First-principles data

GGA-PBE run on Na2RuO3 (space group C2/m, #12) finished: mean bond length at the Ru site for 6-fold coordination = 2.047 Å
GGA-PBE run on NbRuO4 (space group P21/c) finished: mean bond length at the Ru site for 6-fold coordination = 2.044 Å
GGA-PBEsol run on Os3RuP8 (space group C2/m, #12) finished: mean bond length at the Ru site for 6-fold coordination = 2.358 Å, mean bond length at the Os site for 6-fold coordination = 2.363 Å
DFT-LDA run on VRu2IrO8 (space group Pm) finished: mean bond length at the Ru site for 6-fold coordination = 1.944 Å, mean bond length at the V site for 6-fold coordination = 1.910 Å